| Crystal | Symmetry | Theory | Cell volume per atom [Å3/atom] |
|---|---|---|---|
| Cd3CaO4 | I4/mmm | r2SCAN+rVV10 | 13.0 |